Formula	Space group	System	Theory	Ionization potential [eV]
hexagonal boron monoarsenide	P6<sub>3</sub>/mmc, #194	nanosheet, 4 layers	r2SCAN	5.19